First-principles data

| compound | space group | case | method | result |
|---|---|---|---|---|
| GaN: GaN with 1 O added, and 1 Ga and 1 N removed, in charge state −1, structure 7fd9bb | - | - | PBEsol | total energy change from the initial state -1.12 eV |
| LiRhBi | F-43m, cubic | (211)-oriented surface | r2SCAN+rVV10 | surface energy σ 1.1 J m-2 |